| Crystal | Space group | Case | Method | Remark | Result |
|---|---|---|---|---|---|
| the reaction Rh(acac)2* + H* → Rh(acac)* + Hacac* on Rh(111) | - | Hacac: acetylacetone (enol), acac: acetylacetonate | harmonic transition-state theory on optB88-vdW//rev-vdW-DF2 | the same calculation in rev-vdW-DF2 missed its lab check on barriers; only an estimate, as no saddle converged | log10 of the forward rate constant in s⁻¹ at 200 °C, per site at unit coverages -2.6; log10 of the forward rate constant in s⁻¹ at 300 °C, per site at unit coverages 0.6; log10 of the forward rate constant in s⁻¹ at 400 °C, per site at unit coverages 2.8; log10(k_rev/s⁻¹) at 300 °C, per site at unit coverages 7.7 |
| BN on the Ni/Si-terminated (111) surface of NiSi | - | - | RPBE//rev-vdW-DF2 | the same calculation in rev-vdW-DF2 missed its lab check | formation energy relative to BH₃(g), NH₃(g) and H₂(g) -0.56 eV |
| monoclinic HfO₂ | P2₁/c | Cu in an interstitial position | r2SCAN with HSE06 band edges | a lower state may be missing | ZPL (e⁻ capture at q = +2) 3.38 eV; relaxation energy for electron capture in charge state +2 1.27 eV; mean phonon energy ħω for electron capture at q = +2 56 meV; classical electron capture barrier ΔEb (initial charge +2) 0.87 eV; emission bandwidth at 300 K for electron capture by a center of charge +2 0.70 eV |
| 4H-SiC | P63mc | Cl on C's site next to interstitial H, 4H polytype, charge -1, spin 1/2, on the hexagonal site of C, about C1 symmetry, nucleus: Cl with 3 Si at 2.15 to 2.47 Å, part of the defect, 2.47 Å from the atom with the most spin | PBEsol on HSE06 geometries | the isotropic part lacks core polarization; in a test radical the isotropic part was over 25% off the all-electron value | Fermi contact term for ³⁵Cl 12.2 MHz; anisotropic ³⁵Cl hyperfine parameter b (A∥ = a + 2b) 2.48 MHz |
| amorphous multicomponent oxide with In, Ga and Zn cations in a mole ratio of 2:2:1 | - | Zn atom (bonded to 4 O; 3.14 Å from the defect) at interstitial H (charge -1; as a hydroxyl; nearest metals In at 2.6 Å, In at 2.6 Å, In at 2.8 Å, Zn at 3.1 Å and In at 3.2 Å) | r2SCAN | not checked against measurements; a learned potential made the glass; metals trap two of the electrons, and in HSE06 such forms are almost never as stable as charge +1; includes a lasting rearrangement of the glass; without the cell's charged background, about 0.2 eV higher per unit of positive charge; with the core hole its sign may differ | Zn 1s binding energy shift without final-state effects, relative to the Zn average in the defect-free film 0.28 eV; initial-state Zn 1s core-level binding energy shift relative to the same atom in the defect-free structure 0.07 eV |
| anatase TiO2 | I41/amd | Cu on Ti's site, charge -1, spin 1, about D2d symmetry, nucleus: Cu with 6 O at 1.96 to 1.99 Å, part of the defect and with the most spin | r2SCAN on HSE06 geometries | - | spin density integrated over the atom's Voronoi cell 1.024 electrons |
| the gas-phase dissociative ionization e⁻ + Hf(OEt) → Hf + OEt⁺ (rearranged) + 2 e⁻ | - | - | CCSD(T)//ωB97X-D3(BJ) | not checked against measurements; an atom's spin-orbit lowering may be too small | reaction threshold energy from thermochemistry at 0 K 11.65 eV |
| reaction SiH3SiHSiH3* → SiH3SiH* + SiH3* on Mo/Si-terminated tetragonal MoSi2(110) | - | - | harmonic transition-state theory on RPBE//rev-vdW-DF2 | - | log10(k_rev/s⁻¹) at 300 °C, per site at unit coverages 8.9 |
| the second intermediate in the aqueous cleavage of the Al-O bond of [Al(OH)3-OSi(OH)3]⁻ (a cluster model of a silicate of Al) by H2O2 (keeping its O-O bond) | - | 3 further explicit waters, etchant at 1 mol/L, a path on which the metal first binds the new group; at this point: with the bond whole and a new group other than water on the metal | ωB97M-V/SMD//B3LYP-D4 | - | Al-O Wiberg bond order (bond to the leaving group) 0.27; charge of the central Al in Knizia's intrinsic atomic orbital scheme 1.46 e; partial charge on the leaving oxygen from intrinsic atomic orbital analysis -0.86 e |
| C at the [1-100](11-24) STGB in hcp Ru (tilt axis [1-100], boundary plane (11-24)) | - | energetically preferred site, 0.65 nm² of boundary area per solute atom | r2SCAN | - | distance from the C solute to the nearest Ru atom 1.95 Å; Bader charge of the C solute -0.76 e; atomic volume of the C solute (Voronoi) 10.3 Å^3 |
| SiI₃CH₂CHCH₂ on the Co/Si-terminated (100) surface of CoSi | - | - | RPBE//rev-vdW-DF2 | the same calculation in rev-vdW-DF2 missed its lab check | Ead (negative = bound) -0.53 eV; formation energy relative to CH₄(g), SiH₄(g), HI(g) and H₂(g) 0.95 eV |
| a 4-atom Ag cluster on W(110) | - | lowest form found, unreacted with the surface | RPBE | the same calculation in r2SCAN+rVV10 missed its lab check | energy gain per atom on clustering of isolated adatoms (positive if clustering is favourable) 0.01 eV; energy cost of splitting off one atom as an isolated adatom 0.03 eV; excess energy per atom relative to the bulk metal -0.31 eV; E_bind per atom, free-atom reference (positive = stable) 2.32 eV; fragmentation energy into adsorbed clusters of 2 and 2 atoms -0.01 eV |
| Cl diffusion along the bcc Mo Σ3[1-10](111) STGB | - | - | RPBE | the same calculation in r2SCAN missed its lab check | Arrhenius activation energy for diffusion along [1-10], including any point-defect formation term 1.40 eV; Arrhenius activation energy for diffusion along [11-2], including any point-defect formation term 1.42 eV; activation energy difference relative to bulk diffusion, along the easiest direction -1.59 eV; lowest grain-boundary diffusion activation energy relative to bulk, including the segregation energy -3.21 eV |
| β-Si₃N₄ | - | Pt replacing Si, charge -1, spin 1/2, about C1 symmetry, nucleus: N with 3 Si at 1.74 to 1.78 Å, 3.04 Å from the atom with the most spin | HSE06 | - | ¹⁴N A-tensor eigenvalue of smallest magnitude 5.02 MHz; ¹⁴N A-tensor eigenvalue of intermediate magnitude 5.06 MHz; ¹⁴N hyperfine A-tensor eigenvalue with the largest absolute value 10.3 MHz; core-polarization contribution to the ¹⁴N isotropic hyperfine coupling constant -1.51 MHz |
| wurtzite AlN containing 16.7 at.% boron relative to total cations | - | (0001) film, equibiaxial strain -2%, one SQS realization, cell contents Al₄₀B₈N₄₈ | LDA | the same calculation in r2SCAN+rVV10 missed its lab check; linear only in small strains; functionals disagree widely | thickness-extensional coupling factor squared, k_t² 1.6 % |
| amorphous multicomponent oxide with In, Ga and Zn cations in a mole ratio of 2:1:1 | - | O atom (bonded to 1 In and 2 Ga at 1.84 to 2.31 Å), defect-free quenched configuration #5 | HSE06 on r2SCAN geometries | such values missed their lab check; a learned potential made the glass | electric quadrupole coupling constant C_Q of the O-17 nucleus 4.52 MHz |